DFT results

With DFT-r2SCAN, we obtain for LiRaCuF6 [P312] a mean atoms-in-molecules (AIM) basin volume for Li of 3.0 Å^3, a mean atoms-in-molecules (AIM) basin volume for Ra of 29.9 Å^3, a mean atoms-in-molecules (AIM) basin volume for Cu of 7.1 Å^3 and a mean atoms-in-molecules (AIM) basin volume for F of 15.5 Å^3.
Calculations on TbTi₂Ga₄ [I4/mmm] with DFT-r2SCAN yield a mean atoms-in-molecules (AIM) basin volume for Tb of 17.4 Å^3, a mean atoms-in-molecules (AIM) basin volume for Ti of 12.5 Å^3 and a mean atoms-in-molecules (AIM) basin volume for Ga of 20.4 Å^3.
Calculations on La₃NbO₇ [C222₁] with DFT-r2SCAN yield a mean atoms-in-molecules (AIM) basin volume for La of 18.5 Å^3, a mean atoms-in-molecules (AIM) basin volume for Nb of 9.2 Å^3 and a mean atoms-in-molecules (AIM) basin volume for O of 14.8 Å^3.
Calculations on LaPtGe₂ [Cmcm] with DFT-r2SCAN yield a mean atoms-in-molecules (AIM) basin volume for La of 22.2 Å^3, a mean atoms-in-molecules (AIM) basin volume for Pt of 23.3 Å^3 and a mean atoms-in-molecules (AIM) basin volume for Ge of 19.6 Å^3.
With DFT-r2SCAN, we obtain for RbB₃O₅ [P2₁2₁2₁] a mean atoms-in-molecules (AIM) basin volume for Rb of 27.5 Å^3, a mean atoms-in-molecules (AIM) basin volume for B of 1.4 Å^3 and a mean atoms-in-molecules (AIM) basin volume for O of 16.1 Å^3.
With DFT-r2SCAN, we obtain for AuIn [Cmcm] a mean atoms-in-molecules (AIM) basin volume for Au of 23.5 Å^3 and a mean atoms-in-molecules (AIM) basin volume for In of 18.6 Å^3.
Calculations on CsCu₄Cl₇ [Pmn2₁] with r2SCAN+U+rVV10 yield a mean atoms-in-molecules (AIM) basin volume for Cs of 36.3 Å^3, a mean atoms-in-molecules (AIM) basin volume for Cu of 13.3 Å^3 and a mean atoms-in-molecules (AIM) basin volume for Cl of 27.8 Å^3.
With DFT-r2SCAN, we obtain for Pt₃AuBe₂ [P4/mmm] a mean atoms-in-molecules (AIM) basin volume for Pt of 19.2 Å^3, a mean atoms-in-molecules (AIM) basin volume for Au of 16.8 Å^3 and a mean atoms-in-molecules (AIM) basin volume for Be of 1.9 Å^3.
Calculations on Na₂LaInI₆ [R3] with r2SCAN+rVV10 yield a mean atoms-in-molecules (AIM) basin volume for Na of 10.2 Å^3, a mean atoms-in-molecules (AIM) basin volume for La of 23.4 Å^3, a mean atoms-in-molecules (AIM) basin volume for In of 32.2 Å^3 and a mean atoms-in-molecules (AIM) basin volume for I of 55.3 Å^3.
Calculations on Eu₂BiS₄ [Pnma] with DFT-r2SCAN yield a mean atoms-in-molecules (AIM) basin volume for Eu of 18.8 Å^3, a mean atoms-in-molecules (AIM) basin volume for Bi of 21.9 Å^3 and a mean atoms-in-molecules (AIM) basin volume for S of 27.9 Å^3.
Calculations on Mg₅Sb₃ [Cm] with r2SCAN+rVV10 yield a mean atoms-in-molecules (AIM) basin volume for Mg of 8.9 Å^3 and a mean atoms-in-molecules (AIM) basin volume for Sb of 56.6 Å^3.
Calculations on C₇H₁₄BrNO [P1̄] with r2SCAN+rVV10 yield a mean atoms-in-molecules (AIM) basin volume for C of 9.1 Å^3, a mean atoms-in-molecules (AIM) basin volume for H of 6.0 Å^3, a mean atoms-in-molecules (AIM) basin volume for O of 14.5 Å^3, a mean atoms-in-molecules (AIM) basin volume for N of 8.5 Å^3 and a mean atoms-in-molecules (AIM) basin volume for Br of 42.3 Å^3.
Calculations on Ca₂FeSn₂ [C2/m] with DFT-r2SCAN yield a mean atoms-in-molecules (AIM) basin volume for Ca of 15.5 Å^3, a mean atoms-in-molecules (AIM) basin volume for Fe of 20.7 Å^3 and a mean atoms-in-molecules (AIM) basin volume for Sn of 39.0 Å^3.
With DFT-r2SCAN, we obtain for Ag9AlS6 [P1] a mean atoms-in-molecules (AIM) basin volume for Ag of 18.8 Å^3, a mean atoms-in-molecules (AIM) basin volume for Al of 5.1 Å^3 and a mean atoms-in-molecules (AIM) basin volume for S of 23.4 Å^3.
Calculations on Hf₃Pd₂Cu₂As₄ [Pm] with DFT-r2SCAN yield a mean atoms-in-molecules (AIM) basin volume for Hf of 14.1 Å^3, a mean atoms-in-molecules (AIM) basin volume for Pd of 18.4 Å^3, a mean atoms-in-molecules (AIM) basin volume for Cu of 13.1 Å^3 and a mean atoms-in-molecules (AIM) basin volume for As of 21.6 Å^3.
Calculations on AcCoRhO₆ [P312] with r2SCAN+U yield a mean atoms-in-molecules (AIM) basin volume for Co of 6.9 Å^3, a mean atoms-in-molecules (AIM) basin volume for Rh of 9.9 Å^3, a mean atoms-in-molecules (AIM) basin volume for Ac of 22.2 Å^3 and a mean atoms-in-molecules (AIM) basin volume for O of 13.2 Å^3.
With DFT-r2SCAN, we obtain for Au₂CuAl [Cm] a mean atoms-in-molecules (AIM) basin volume for Au of 20.9 Å^3, a mean atoms-in-molecules (AIM) basin volume for Cu of 12.3 Å^3 and a mean atoms-in-molecules (AIM) basin volume for Al of 6.7 Å^3.
Calculations on Ba₄MgAg₃ [Pmm2] with DFT-r2SCAN yield a mean atoms-in-molecules (AIM) basin volume for Ba of 36.2 Å^3, a mean atoms-in-molecules (AIM) basin volume for Mg of 34.4 Å^3 and a mean atoms-in-molecules (AIM) basin volume for Ag of 42.9 Å^3.
With DFT-r2SCAN, we obtain for BaAu₄ [C2/m] a mean atoms-in-molecules (AIM) basin volume for Ba of 25.6 Å^3 and a mean atoms-in-molecules (AIM) basin volume for Au of 24.3 Å^3.
With DFT-r2SCAN, we obtain for Li₁₀PbSi₂O₁₀ [C2/m] a mean atoms-in-molecules (AIM) basin volume for Li of 3.0 Å^3, a mean atoms-in-molecules (AIM) basin volume for Pb of 24.2 Å^3, a mean atoms-in-molecules (AIM) basin volume for Si of 2.8 Å^3 and a mean atoms-in-molecules (AIM) basin volume for O of 16.7 Å^3.
With r2SCAN+rVV10, we obtain for SrCaPCl [P3m1] a mean atoms-in-molecules (AIM) basin volume for Sr of 19.9 Å^3, a mean atoms-in-molecules (AIM) basin volume for Ca of 16.3 Å^3, a mean atoms-in-molecules (AIM) basin volume for P of 46.4 Å^3 and a mean atoms-in-molecules (AIM) basin volume for Cl of 40.1 Å^3.
Calculations on ScTiAg [Cmcm] with DFT-r2SCAN yield a mean atoms-in-molecules (AIM) basin volume for Sc of 12.4 Å^3, a mean atoms-in-molecules (AIM) basin volume for Ti of 19.6 Å^3 and a mean atoms-in-molecules (AIM) basin volume for Ag of 24.9 Å^3.
With DFT-r2SCAN, we obtain for HfZrIr [Pnma] a mean atoms-in-molecules (AIM) basin volume for Hf of 14.8 Å^3, a mean atoms-in-molecules (AIM) basin volume for Zr of 15.3 Å^3 and a mean atoms-in-molecules (AIM) basin volume for Ir of 30.5 Å^3.
Calculations on Hf3Ru4Sn [Pmmm] with DFT-r2SCAN yield a mean atoms-in-molecules (AIM) basin volume for Hf of 12.6 Å^3, a mean atoms-in-molecules (AIM) basin volume for Ru of 19.9 Å^3 and a mean atoms-in-molecules (AIM) basin volume for Sn of 16.5 Å^3.
Calculations on RbAc(SO4)2 [P-1] with DFT-r2SCAN yield a mean atoms-in-molecules (AIM) basin volume for Rb of 23.8 Å^3, a mean atoms-in-molecules (AIM) basin volume for Ac of 21.6 Å^3, a mean atoms-in-molecules (AIM) basin volume for S of 3.4 Å^3 and a mean atoms-in-molecules (AIM) basin volume for O of 15.4 Å^3.
Calculations on BaIrAl₂ [Cmcm] with DFT-r2SCAN yield a mean atoms-in-molecules (AIM) basin volume for Ba of 29.0 Å^3, a mean atoms-in-molecules (AIM) basin volume for Ir of 40.5 Å^3 and a mean atoms-in-molecules (AIM) basin volume for Al of 13.3 Å^3.
Calculations on Mn₂RhN [R3m] with DFT-r2SCAN yield a mean atoms-in-molecules (AIM) basin volume for Mn of 9.5 Å^3, a mean atoms-in-molecules (AIM) basin volume for Rh of 17.3 Å^3 and a mean atoms-in-molecules (AIM) basin volume for N of 9.8 Å^3.
Calculations on TiVP₂ [P3̄m1] with DFT-r2SCAN yield a mean atoms-in-molecules (AIM) basin volume for Ti of 9.5 Å^3, a mean atoms-in-molecules (AIM) basin volume for V of 9.9 Å^3 and a mean atoms-in-molecules (AIM) basin volume for P of 20.5 Å^3.
Calculations on rocksalt YN [Fm3̄m] with DFT-r2SCAN yield a mean atoms-in-molecules (AIM) basin volume for Y of 13.0 Å^3 and a mean atoms-in-molecules (AIM) basin volume for N of 16.4 Å^3.
Calculations on Nd₇Co₆Al₇ [P4/mbm] with DFT-r2SCAN yield a mean atoms-in-molecules (AIM) basin volume for Nd of 21.1 Å^3, a mean atoms-in-molecules (AIM) basin volume for Co of 21.9 Å^3 and a mean atoms-in-molecules (AIM) basin volume for Al of 17.3 Å^3.
With DFT-r2SCAN, we obtain for Li₄BeN₂ [R3̄m] a mean atoms-in-molecules (AIM) basin volume for Li of 3.2 Å^3, a mean atoms-in-molecules (AIM) basin volume for Be of 2.5 Å^3 and a mean atoms-in-molecules (AIM) basin volume for N of 24.8 Å^3.
With DFT-r2SCAN, we obtain for Sc₃Zr [Imm2] a mean atoms-in-molecules (AIM) basin volume for Sc of 17.3 Å^3 and a mean atoms-in-molecules (AIM) basin volume for Zr of 45.2 Å^3.